At the AMSET without the carriers' screening of phonons (r2SCAN's bands fitted to HSE06's, with spin-orbit coupling) level, chalcopyrite MgSiAs₂ shows a mobility of holes at 600 K by AMSET of 63 cm²/(V s), a peak power factor with holes at 600 K by AMSET of 18.9 μW/(cm K²), a Seebeck coefficient with 10¹⁹ holes per cm³ at 600 K by AMSET of 334 μV/K, a peak figure of merit with holes at 600 K for an assumed lattice of 0.55, a mobility of holes at 600 K by AMSET along the second-best axis of 51 cm²/(V s) and a rate at which polar phonons scatter holes in the pure crystal at 600 K of 48.4 per ps.
According to AMSET without the carriers' screening of phonons (r2SCAN's bands fitted to HSE06's, with spin-orbit coupling), ScNbNi₂Sn₂ in R3m has a mobility of holes at 600 K by AMSET of 27 cm²/(V s), a peak power factor with holes at 600 K by AMSET of 55.8 μW/(cm K²), a Seebeck coefficient with 10¹⁹ holes per cm³ at 600 K by AMSET of 485 μV/K, a peak figure of merit with holes at 600 K for an assumed lattice of 1.41, a mobility of holes at 600 K by AMSET along the second-best axis of 40 cm²/(V s) and a rate at which polar phonons scatter holes in the pure crystal at 600 K of 42.1 per ps.
At the AMSET without the carriers' screening of phonons (r2SCAN's bands fitted to HSE06's, with spin-orbit coupling) level, Sc₃InS₆ in C2/c (temperature: 600, bands: hse06, carriers: holes, doping: 19) shows a mobility of holes at 600 K by AMSET of 5 cm²/(V s), a mobility of holes at 600 K by AMSET along the second-best axis of 4 cm²/(V s), a share of polar phonons in the pure crystal's scattering of holes at 600 K of 97 %, a rate at which polar phonons scatter holes in the pure crystal at 600 K of 273.6 per ps, a mobility with 10¹⁹ holes per cm³ at 600 K by AMSET of 5 cm²/(V s) and a conductivity with 10¹⁹ holes per cm³ at 600 K by AMSET of 8 S/cm.
According to AMSET without the carriers' screening of phonons (r2SCAN's bands fitted to HSE06's, with spin-orbit coupling), Cu₂SiSe₃ in Cc has a mobility of holes at 600 K by AMSET of 44 cm²/(V s), a peak power factor with holes at 600 K by AMSET of 27.4 μW/(cm K²), a Seebeck coefficient with 10¹⁹ holes per cm³ at 600 K by AMSET of 429 μV/K, a peak figure of merit with holes at 600 K for an assumed lattice of 0.92, a mobility of holes at 600 K by AMSET along the second-best axis of 21 cm²/(V s) and a rate at which polar phonons scatter holes in the pure crystal at 600 K of 51.8 per ps.
At the AMSET without the carriers' screening of phonons (r2SCAN's bands fitted to HSE06's, with spin-orbit coupling) level, CuIn₅Te₈ in P4̄2m shows a mobility of holes at 600 K by AMSET of 31 cm²/(V s), a peak power factor with holes at 600 K by AMSET of 7.8 μW/(cm K²), a Seebeck coefficient with 10¹⁹ holes per cm³ at 600 K by AMSET of 307 μV/K, a peak figure of merit with holes at 600 K for an assumed lattice of 0.29, a mobility of holes at 600 K by AMSET along the second-best axis of 37 cm²/(V s) and a rate at which polar phonons scatter holes in the pure crystal at 600 K of 90.9 per ps.
According to AMSET without the carriers' screening of phonons (r2SCAN's bands fitted to HSE06's, with spin-orbit coupling), MgHgS₂ in P4̄m2 has a mobility of holes at 600 K by AMSET of 3 cm²/(V s), a peak power factor with holes at 600 K by AMSET of 7.7 μW/(cm K²), a Seebeck coefficient with 10¹⁹ holes per cm³ at 600 K by AMSET of 488 μV/K, a peak figure of merit with holes at 600 K for an assumed lattice of 0.33, a mobility of holes at 600 K by AMSET along the second-best axis of 4 cm²/(V s) and a rate at which polar phonons scatter holes in the pure crystal at 600 K of 441.0 per ps.
At the AMSET without the carriers' screening of phonons (r2SCAN's bands fitted to HSE06's, with spin-orbit coupling) level, ScInS₃ in Cmc2₁ shows a mobility of holes at 600 K by AMSET of 9 cm²/(V s), a peak power factor with holes at 600 K by AMSET of 3.6 μW/(cm K²), a Seebeck coefficient with 10¹⁹ holes per cm³ at 600 K by AMSET of 356 μV/K, a peak figure of merit with holes at 600 K for an assumed lattice of 0.18, a mobility of holes at 600 K by AMSET along the second-best axis of 5 cm²/(V s) and a rate at which polar phonons scatter holes in the pure crystal at 600 K of 240.4 per ps.
According to AMSET without the carriers' screening of phonons (r2SCAN's bands fitted to HSE06's, with spin-orbit coupling), Cu₂MgSiTe₄ in I4̄2m has a mobility of holes at 600 K by AMSET of 96 cm²/(V s), a peak power factor with holes at 600 K by AMSET of 25.7 μW/(cm K²), a Seebeck coefficient with 10¹⁹ holes per cm³ at 600 K by AMSET of 360 μV/K, a peak figure of merit with holes at 600 K for an assumed lattice of 0.93, a mobility of holes at 600 K by AMSET along the second-best axis of 93 cm²/(V s) and a rate at which polar phonons scatter holes in the pure crystal at 600 K of 32.9 per ps.
According to AMSET without the carriers' screening of phonons (r2SCAN's bands fitted to HSE06's, with spin-orbit coupling), Pb₂P₂Se₆ in P2₁/c has a mobility of holes at 600 K by AMSET of 1 cm²/(V s), a peak power factor with holes at 600 K by AMSET of 3.3 μW/(cm K²), a Seebeck coefficient with 10¹⁹ holes per cm³ at 600 K by AMSET of 537 μV/K, a peak figure of merit with holes at 600 K for an assumed lattice of 0.19, a mobility of holes at 600 K by AMSET along the second-best axis of 1 cm²/(V s) and a rate at which polar phonons scatter holes in the pure crystal at 600 K of 638.7 per ps.
According to AMSET without the carriers' screening of phonons (r2SCAN's bands fitted to HSE06's, with spin-orbit coupling), InGaAsP in R3m has a mobility of holes at 600 K by AMSET of 124 cm²/(V s), a peak power factor with holes at 600 K by AMSET of 19.7 μW/(cm K²), a Seebeck coefficient with 10¹⁹ holes per cm³ at 600 K by AMSET of 298 μV/K, a peak figure of merit with holes at 600 K for an assumed lattice of 0.64, a mobility of holes at 600 K by AMSET along the second-best axis of 172 cm²/(V s) and a rate at which polar phonons scatter holes in the pure crystal at 600 K of 32.4 per ps.
At the AMSET without the carriers' screening of phonons (r2SCAN's bands fitted to HSE06's, with spin-orbit coupling) level, ZnIn₂SnP₄ in I4̄2m shows a mobility of holes at 600 K by AMSET of 62 cm²/(V s), a peak power factor with holes at 600 K by AMSET of 44.2 μW/(cm K²), a Seebeck coefficient with 10¹⁹ holes per cm³ at 600 K by AMSET of 421 μV/K, a peak figure of merit with holes at 600 K for an assumed lattice of 1.12, a mobility of holes at 600 K by AMSET along the second-best axis of 62 cm²/(V s) and a rate at which polar phonons scatter holes in the pure crystal at 600 K of 49.5 per ps.
At the AMSET without the carriers' screening of phonons (r2SCAN's bands fitted to HSE06's, with spin-orbit coupling) level, Li₂SnS₃ in Cc shows a mobility of holes at 600 K by AMSET of 3 cm²/(V s), a peak power factor with holes at 600 K by AMSET of 2.1 μW/(cm K²), a Seebeck coefficient with 10¹⁹ holes per cm³ at 600 K by AMSET of 427 μV/K, a peak figure of merit with holes at 600 K for an assumed lattice of 0.12, a mobility of holes at 600 K by AMSET along the second-best axis of 1 cm²/(V s) and a rate at which polar phonons scatter holes in the pure crystal at 600 K of 391.1 per ps.
At the AMSET without the carriers' screening of phonons (r2SCAN's bands fitted to HSE06's, with spin-orbit coupling) level, Nb2Pd3Se8 in Pbam shows a mobility of holes at 600 K by AMSET of 23 cm²/(V s), a peak power factor with holes at 600 K by AMSET of 17.6 μW/(cm K²), a Seebeck coefficient with 10¹⁹ holes per cm³ at 600 K by AMSET of 465 μV/K, a peak figure of merit with holes at 600 K for an assumed lattice of 0.82, a mobility of holes at 600 K by AMSET along the second-best axis of 22 cm²/(V s) and a rate at which polar phonons scatter holes in the pure crystal at 600 K of 42.6 per ps.
At the AMSET without the carriers' screening of phonons (r2SCAN's bands fitted to HSE06's, with spin-orbit coupling) level, pyrite-type MgSe₂ (temperature: 600, bands: hse06, carriers: holes, doping: 19) shows a mobility of holes at 600 K by AMSET of 12 cm²/(V s), a mobility of holes at 600 K by AMSET along the second-best axis of 12 cm²/(V s), a share of polar phonons in the pure crystal's scattering of holes at 600 K of 96 %, a rate at which polar phonons scatter holes in the pure crystal at 600 K of 168.2 per ps, a mobility with 10¹⁹ holes per cm³ at 600 K by AMSET of 10 cm²/(V s) and a conductivity with 10¹⁹ holes per cm³ at 600 K by AMSET of 15 S/cm.
According to AMSET without the carriers' screening of phonons (r2SCAN's bands fitted to HSE06's, with spin-orbit coupling), Cu2MgSnTe4 in I-42m has a mobility of holes at 600 K by AMSET of 99 cm²/(V s), a peak power factor with holes at 600 K by AMSET of 31.3 μW/(cm K²), a Seebeck coefficient with 10¹⁹ holes per cm³ at 600 K by AMSET of 365 μV/K, a peak figure of merit with holes at 600 K for an assumed lattice of 1.04, a mobility of holes at 600 K by AMSET along the second-best axis of 96 cm²/(V s) and a rate at which polar phonons scatter holes in the pure crystal at 600 K of 30.9 per ps.
At the AMSET, without screening, in r2SCAN with spin-orbit coupling level, Cu2CdGeTeS3 in Cm (temperature: 600, carriers: holes, doping: 19) shows a mobility of holes at 600 K by AMSET of 16 cm²/(V s), a Seebeck coefficient with 10¹⁹ holes per cm³ at 600 K by AMSET of 483 μV/K and a peak power factor with holes at 600 K by AMSET of 24.5 μW/(cm K²).